DFT results

| Compound | System | Functional | Remark | Height gained by the departing fragment at t = 16.3 fs [Å] | Height gained by the departing fragment at t = 32.8 fs [Å] | Height gained by the departing fragment at t = 56.8 fs [Å] | Height gained by the departing fragment at t = 92.8 fs [Å] | Height gained by the departing fragment at t = 127.3 fs [Å] | Height gained by the departing fragment at t = 157.3 fs [Å] |
|---|---|---|---|---|---|---|---|---|---|
| rearranged form of amorphous HfO2 with F, then modified (added HF: 1.7 per nm²) | recoil ejection of HfF from the surface, outward-normal kick to HfF (4× Hf-F, 1× Hf-O surface bonds, Hf at −1.84 Å relative to the highest atom), 1.19 nm² cell area, 0 K, one trajectory, 12.23 eV recoil, fragment comprising the kicked atoms and ligands that remained bound to them, less any that dissociated | r2SCAN molecular dynamics | may be off, as the trajectory didn't conserve energy well; a learned potential made the glass | 0.54 | 1.01 | 1.50 | 2.01 | 2.52 | 3.02 |